crystal	space group	case	method	result
orthorhombic CdMg<sub>2</sub>Se<sub>2</sub>Te	Cmc2<sub>1</sub>, No. 36	-3% [100] uniaxial strain, lateral dimensions fixed	r²SCAN	elastic strain energy 5.718 meV/atom; applied uniaxial stress (σ > 0 for tension) -2.132 GPa
wolframite-type zinc tungsten oxide	-	+2.4% strain applied along the [001] axis	r²SCAN	elastic strain energy 4.091 meV/atom; applied uniaxial stress (σ > 0 for tension) 5.004 GPa
rhombohedral BiS<sub>3</sub>Sc	R3c, No. 161	-1.6% strain applied along the [1-100] axis	PET-OMAD-S (machine-learned potential)	elastic strain energy 1.167 meV/atom; applied uniaxial stress (σ > 0 for tension) -0.974 GPa
rhombohedral cesium hexafluorobromate(V)	R-3m, No. 166	biaxial ε<sub>∥</sub> = +1.5%, (11-20) plane	r²SCAN	elastic strain energy 0.570 meV/atom; mean in-plane normal stress in the tension-positive convention 0.313 GPa
Al3P2As	Imm2	+1.6% biaxial strain in the (001) plane	PET-OMAD-S (machine-learned potential)	elastic strain energy 3.641 meV/atom; mean in-plane normal stress in the tension-positive convention 1.700 GPa
tetragonal ordered Mg<sub>0.5</sub>Zn<sub>0.5</sub>Se	P-4m2, No. 115	under +1.5% shear between [100] and [001]	PET-MAD-S 1.6 (machine-learned potential)	elastic strain energy 0.667 meV/atom; σ<sub>shear</sub> 0.523 GPa
trigonal HgTe<sub>3</sub>Zn<sub>2</sub>	P3m1, No. 156	under +2.4% shear between [1-100] and [11-20]	PET-OMAD-S (machine-learned potential)	elastic strain energy 1.054 meV/atom; σ<sub>shear</sub> 0.470 GPa
rhombohedral H<sub>6</sub>PdPt	R-3, No. 148	biaxial ε<sub>∥</sub> = -1.6%, (10-10) plane	SevenNet-l3i5 (machine-learned potential)	elastic strain energy 0.500 meV/atom; mean in-plane normal stress in the tension-positive convention -0.733 GPa